First-principles data

According to r2SCAN+rVV10, a surface N atom (bonded to 4 Ga; 2.7 Å below the surface's top heavy atom; one of 6 alike) of GaN(10-10) with one NH2 on each surface Ga atom and one H on each surface N atom has a shortest N–Ga bond length of 1.93 Å and a longest N-Ga bond distance of 1.95 Å.